Computed values

When O substituting for N at the Σ3 (112)[1-10] symmetric tilt grain boundary in rock-salt TiN (substituting for N 1.2 Å from the boundary plane, one solute atom per 0.88 nm²) is calculated with DFT-r2SCAN (remark: not checked against measurements), the ΔE_seg from a substitutional site in bulk TiN (negative = attractive) is -0.72 eV.